elementary step SiBr2CH3(ad) → CH3(ad) + SiBr2(ad) on HfSi(210) terminated by Si atoms (axis order b < c < a) by optB88-vdW//rev-vdW-DF2 (remark: not checked against measurements) -> reaction energy with each species adsorbed separately 0.86 eV
cleavage of the Si–O bond by HF in water for the Si(OH)F2-OSiH3 cluster model of SiO2, microsolvated by 4 extra waters, 1 mol/L etchant, associative route by r2SCAN-D4/SMD//B3LYP-D4 (remark: this method missed its lab check) -> complexation free energy at 25 °C (reactant complex minus separated reactants) 11.7 kJ mol⁻¹, ΔG‡(TS1) vs. separated reactants (Si–F formation + H transfer, 25 °C) 31.8 kJ mol⁻¹, ΔG(INT) vs. separated reactants (adduct, 25 °C) -3.1 kJ mol⁻¹, relative Gibbs energy of TS2 (Si-O cleavage and H transfer, 25 °C, separated reactants = 0) 28.9 kJ mol⁻¹, G(product complex) − G(separated reactants) at 25 °C 10.4 kJ mol⁻¹
Co (space group P63/mmc), fully relaxed (11-22)[11-2-3] shear deformation by PBEsol -> volumetric strain at a shear strain of 12.2% 0.9 %, volumetric strain at a shear strain of 14% 1.2 %
(110) surface of molybdenum with a 2×1 superstructure of oxygen in threefold hollows at half-monolayer coverage, Cl atom (bonded to 3 Mo of the surface) of reacted ClF3 (split into Cl (on Mo) and 3 × F (on Mo)), at a coverage of 0.89/nm² by PBEsol ΔSCF on r2SCAN+rVV10 geometries (remark: not checked against measurements; other products may be lower) -> XPS chemical shift of Cl 2p3/2 vs. Cl bonded to 3 F in ClF3(g) (adsorbate-free surface work function added) -8.59 eV
gas-phase dissociative ionization e⁻ + Mo(NMe2)2 → Mo(NMe2) + NMe2⁺ (rearranged) + 2 e⁻ by PBE0-D3(BJ)//ωB97X-D3(BJ) (remark: not checked against measurements) -> 0 K thermochemical threshold energy 8.98 eV
Be-substituted polar orthorhombic HfO2 with Be on 3.12% of cation sites and 1.56% of the O sites vacant to compensate it, (001) layer under equibiaxial strain of -2%, one Hf31BeO63 special quasi-random cell, domain-wall-free switching through Pbcm with oxygen displaced across the cation layers by LDA (remark: the same calculation in r2SCAN+rVV10 missed its lab check; real films switch at far lower fields) -> intrinsic Ec from the steepest slope of the path (forward) 21.9 MV/cm, intrinsic switching field from the maximum slope of the energy path, backward 20.0 MV/cm
HfO2 (space group Pca21), tungsten on the hafnium site, charge -2, spin 1, about C1 symmetry, nucleus: Hf with 8 O at 2.03 to 2.76 Å, 3.7 Å from the atom with the most spin by r2SCAN on HSE06 geometries (remark: this charge is never the stable one; the electron may be partly the host's own) -> ∫(ρ↑ − ρ↓) dV over the atom's Voronoi cell 0.009 electrons
β-Si3N4(0001) with 6.0 NH2 and 6.0 NH per nm², reaction N-SiH2(NEt2)* + NH2 → N-SiH2(NEtCHMe)* + NH3 (hydrogen abstraction by a radical; following N-H* + SiH2(NEt2)2 → N-SiH2(NEt2)* + HNEt2; the grafted Si is bonded to one NH of the surface), 1.50 nm² cell by HSE06-D3(BJ)//r2SCAN+rVV10 -> theoretical energy gap of the unreacted thin slab including surface states 4.20 eV, E_HOMO − E_vac of the slab before the reaction step -4.97 eV, E_LUMO of the slab vs. vacuum (before the step) -0.77 eV, theoretical transition-state bandgap of the thin slab with surface states included 2.43 eV, theoretical E_gap (thin slab, incl. surface states, after reaction, any gas product removed) 2.75 eV, E_HOMO − E_vac of the slab after the reaction step with any gaseous product removed -3.66 eV
cubic Y2O3 (space group Ia-3), interstitial Ru, in the lowest form on its migration path by r2SCAN (remark: the supercell may bias an open shell's anisotropy; not checked against measurements) -> lowest principal value of the defect elastic dipole, q = +1, Fermi energy at the valence-band maximum (expansion positive) 1.8 eV, middle principal elastic dipole moment at charge +1, Fermi level at VBM (sign convention: positive expands the crystal) 7.6 eV, maximum eigenvalue of the elastic dipole tensor Pij for q = +1 and EF = E_VBM (positive = expansive) 12.8 eV
HfN (space group Fm-3m), Mo substituting for Hf at the cation-centred (111) coherent twin boundary by RPBE on r2SCAN geometries (remark: not checked against measurements; the reference site may not be converged) -> segregation energy at the site closest to the fault plane (negative = bound) 0.501 eV, segregation energy at the lowest-energy site near the fault (negative = bound) 0.078 eV
AlSb (F-43m) with Cd on 6.25% of the Al sites (1.1×10²¹ cm⁻³), periodic array of neutral dopants, at the undoped r2SCAN+rVV10 lattice, no spin-orbit coupling by HSE06 on r2SCAN geometries (remark: this method missed its lab check) -> optical (conductivity) effective mass of holes 0.439 m₀, unscreened free-carrier plasma energy 1.83 eV
wurtzite Al0.75Sc0.25N with 2.08% Hf on the cation sublattice and 2.08% C on the anion sublattice, stress-free, single Al35Sc12HfCN47 special quasirandom structure, lowest-barrier path found without constraints for polarization reversal in 48 formula units by HSE06 on r2SCAN+rVV10 geometries (remark: not checked against measurements) -> polarization switching barrier 65.0 meV per formula unit
Sn-doped polar orthorhombic HfO2 (Pca2₁) with Sn on 6.25% of cation sites, (001)-oriented film at -2% biaxial strain, single Hf30Sn2O64 special quasirandom structure, lowest unconstrained polarization-switching path found for 32 formula units by r2SCAN (remark: not checked against measurements; the path passes a structure below both polar states) -> polarization switching barrier 33.5 meV per formula unit
Rh(111) with no preadsorbed species, band of the antisymmetric Hf-Cl stretch of Cl bonded to Hf and Rh (one mode per cell) at the reacting site after the step HfCl4 → HfCl3* + Cl*, 1.0 nm² per periodic cell by rev-vdW-DF2 (remark: the product may have lower forms) -> average bond length for the stretching mode 2.404 angstrom
initially bare Si(111), with adatoms and rest atoms (2×2), after adsorbing 1.3 Br per nm², 1.53 nm² cell by r2SCAN+rVV10 -> total number of ruptured back bonds in the cell 0
one H atom on free-standing monolayer h-BN with a single N vacancy, the relaxed defect's two sides differ, and one is called the upper, where it lands from above by r2SCAN+rVV10 -> guest harmonic frequency ω (highest mode, sheet held rigid) 2455 cm^-1, ω_harm of the guest (2nd highest mode, fixed sheet) 1053 cm^-1, fixed-sheet ν̃_harm of the 3rd highest guest mode 824 cm^-1